* fluorinated monoclinic HfO2(001) with 7.6 × 10¹⁴ bridging F atoms/cm², F atom (in C5HF6O2; bonded to C, and to Hf of the surface) of reacted hexafluoroacetylacetone (enol) (split into C5HF6O2 (on Hf) and H (on O)), surface coverage 0.95 nm⁻²: PBEsol ΔSCF on r2SCAN+rVV10 geometries (remark: its lab check passed, but had no case like this; one of several forms of this termination; the surface is metastable, as it has a lower form; other products may be lower) F 1s binding energy (referenced to the vacuum level of the adsorbate-free surface, calibrated to one measured line) 693.92 eV